Simulation summary

formula & functional & remark & result \\
\hline
amorphous quaternary In-Ga-Zn-O oxide, In:Ga:Zn = 5:1:3 by atom count & DD-RSH-CAM (Thomas-Fermi range) & a learned potential made the glass; this method's gaps are too wide, to judge by measurements; larger cells give narrower gaps & calculated electronic band gap, tail states included 3.64 eV \\
non-crystalline In-Si oxide with In and Si in a 14:1 molar ratio & r²SCAN & a learned potential made the glass; not checked against measurements; this method's gaps are too narrow, to judge by measurements on In-Ga-Zn oxides; larger cells give narrower gaps & calculated electronic band gap, tail states included 1.12 eV \\
amorphous SiOCN with 11% H & DD-PBE0 on r2SCAN+rVV10 cells & the glass is a bond-switching model & calculated HOMO-LUMO gap, band tails counted 7.36 eV \\
non-crystalline Ga-Zn oxide with Ga and Zn in a 1:1 molar ratio & HISS & a learned potential made the glass; larger cells give narrower gaps & calculated electronic band gap, tail states included 3.86 eV \\